| Formula | Space group | Theory | Rigidity modulus [GPa] | Elastic modulus [GPa] | Poisson's ratio | Density ρ [g/cm³] | Bulk modulus [GPa] | Universal elastic anisotropy index | observed |
|---|---|---|---|---|---|---|---|---|---|
| orthorhombic HfTaNb6 | Amm2, no. 38 | DFT (r2SCAN) | 35.4 | 99.1 | 0.40 | 10.3 | 166 | 0.63 | - |
| triclinic Sc5P2 | P-1, no. 2 | DFT (r2SCAN) | 38.7 | 99.0 | 0.28 | 3.34 | 67.9 | 1.8 | - |
| trigonal Gd2O2(CN2) (gadolinium dioxymonocyanamide) | P-3m1, no. 164 | DFT (r2SCAN) | 26.6 | 74.5 | 0.40 | 6.31 | 123 | 4.9 | - |
| tetragonal BaGaAlSe4 | P4/nbm, no. 125 | r2SCAN+rVV10 | 18.8 | 47.2 | 0.26 | 4.56 | 31.9 | 0.33 | - |
| monoclinic Sr3Cu2Ga4 | C2/m, no. 12 | DFT (r2SCAN) | 21.7 | 56.4 | 0.30 | 5.19 | 47.0 | 1.0 | - |
| tetragonal YbRu2P2 | I4/mmm, no. 139 | DFT (r2SCAN) | 99.7 | 243 | 0.22 | 9.33 | 137 | 0.46 | - |
| cubic Co2PtSe4 | Fd-3m, no. 227 | DFT (r2SCAN) | 30.8 | 85.0 | 0.38 | 8.26 | 119 | 0.52 | - |
| tetragonal K2CuF4 (potassium tetrafluorocuprate(II)) | I4/mmm, no. 139 | DFT (r2SCAN) | 18.5 | 49.1 | 0.33 | 3.39 | 46.0 | 0.26 | density = 3.29 g/cm³; K2CuF4 (tetragonal): shear modulus = 20.28 GPa (298 K, Hill average of measured single-crystal constants, Brillouin scattering), Poisson's ratio = 0.272 (298 K, Hill average of single-crystal constants, Brillouin scattering), bulk modulus = 37.63 GPa (298 K, adiabatic, Hill average of measured single-crystal constants, Brillouin scattering) |